First-principles data

1. Nb2RuCo3 [R-3m], +3% biaxial strain in the (0001) plane: WC density of electronic states g(E) within roughly 0.2 eV on either side of the Fermi level 1.639 states/eV per atom
2. TiRuRhTl [F-43m]: DFT (PBEsol) average volume per atom 15.6 Å³/atom
3. orthorhombic CaAu$_2$SiS$_4$ [I222]: HSE06 hybrid DFT computed bandgap energy 2.33 eV
4. tetragonal Ti$_4$ZnRh intermetallic [P4/nmm], pressure: 16 GPa: r2SCAN meta-GGA density of electronic states g(E) within roughly 0.4 eV on either side of the Fermi level 0.589 states/eV per atom
5. Mn5Si2Al [I4/mmm]: DFT (PBEsol) elastic modulus C$_{13}$ 182.1 GPa, elastic modulus C$_{33}$ 301.0 GPa, elastic modulus C$_{44}$ 151.7 GPa, highest spin magnetic moment among all atomic sites 1.626 Bohr magnetons, Voigt-Reuss-Hill Poisson ratio ν$_{VRH}$ 0.282, polycrystalline P-wave velocity 7.103 km s⁻¹
6. orthorhombic La$_4$TiZrO$_{10}$ (lanthanum titanium zirconium oxide) [Amm2]: MACE-MPA-0 (machine-learned potential) average volume per atom 17.4 Å³/atom
7. trigonal Ga$_5$AlB$_2$N$_8$ [P3m1], pressure: 3 GPa: mBJ computed E$_g$^dir 3.665 eV
8. tetragonal SrLaCu$_2$Ge$_{12}$ (strontium lanthanum copper germanide) [I4/mmm], (100) biaxial strain, ε = +0.5%: r2SCAN meta-GGA computed bandgap energy 0.00 eV
9. tetragonal MnFe$_5$Ni$_2$ intermetallic [I4/mmm]: DFT (PBEsol) mass density 8.502 g/cm^3, mean nearest-neighbour (NN) spacing 2.430 angstrom, cell length a 5.526 angstrom, unit-cell parameter c 5.776 angstrom, mean distance d$_{avg}$ of the 8 nearest atoms from the Ni site 2.430 angstrom
10. monoclinic PdPtCu$_2$O$_4$ (palladium platinum copper oxide) [P2/m], -3% strain along the [001] axis, no transverse cell relaxation: r²SCAN+rVV10 density of electronic states g(E) within roughly 0.2 eV on either side of the Fermi level 0.689 states/eV per atom
11. monoclinic CuAlTe$_2$ (copper aluminum telluride) [Pm]: r²SCAN+D3(BJ) average volume per atom 26.1 Å³/atom
12. triclinic Ag$_2$CdGeTe$_3$S [P1], ordered P1 structure with 50% unlike-atom pairs: DFT-LDA (remark: doubtful: it includes the strain energy of another functional's geometry) formation energy per atom -0.06 eV atom⁻¹
13. rhombohedral Mo$_2$TiZr$_2$N$_5$ (molybdenum titanium zirconium nitride) [R3m]: MACE-MPA-0 (machine-learned potential) formation energy per atom -1.08 eV atom⁻¹
14. Cu8Ga [I4/mmm]: DFT (PBEsol) density of electronic states g(E) within roughly 0.2 eV on either side of the Fermi level 0.328 states/eV per atom, G$_{Hill}$ 52.80 GPa, polycrystalline Young's modulus (Hill) 142.8 GPa, elastic modulus C$_{11}$ 257.6 GPa, elastic modulus C$_{12}$ 84.42 GPa, elastic modulus C$_{13}$ 142.5 GPa
15. Hf2CrPt [P4/mmm]: r²SCAN+rVV10 (remark: doubtful: it includes the strain energy of another functional's geometry) formation energy per atom -0.53 eV atom⁻¹
16. tetragonal HfMn$_2$Ni$_9$ intermetallic [P4/mmm]: PET-OMat-S (machine-learned potential) formation energy per atom -0.24 eV atom⁻¹
17. orthorhombic ErSeI [Pmmn], (001) biaxial strain, ε = +0.5%: HSE06+D3(BJ) (remark: not the ground state; doubtful) computed bandgap energy 2.87 eV
18. orthorhombic BaPdSn$_2$ intermetallic [Cmcm]: PET-OMat-S (machine-learned potential) average volume per atom 28.8 Å³/atom
19. hexagonal Ti$_4$PbSiN$_2$ [P$\bar{6}$m2]: DFT (PBEsol) average volume per atom 13.4 Å³/atom
20. orthorhombic W$_2$Si$_3$C$_5$ [Imm2]: mBEEF (remark: doubtful: it includes the strain energy of another functional's geometry) formation energy per atom 0.36 eV atom⁻¹
21. trigonal Ni$_2$AgIn$_2$ intermetallic [P3m1]: HSE06 hybrid DFT average volume per atom 17.1 Å³/atom
22. monoclinic Na$_2$AuGaF$_6$ (sodium gold gallium fluoride) [C2/m]: PET-OMAD-S (machine-learned potential) average volume per atom 14.5 Å³/atom
23. B2AsBi [R3m]: r2SCAN meta-GGA G$_{Hill}$ 87.80 GPa, polycrystalline Young's modulus (Hill) 204.9 GPa, elastic modulus C$_{11}$ 224.7 GPa, elastic modulus C$_{12}$ 43.22 GPa, elastic modulus C$_{13}$ 32.85 GPa
24. montroydite (mercury oxide) [Pnma], -0.75% [100] uniaxial strain: r²SCAN+D3(BJ) (remark: doubtful) hole effective mass (harmonic mean over directions) 1.245 m_e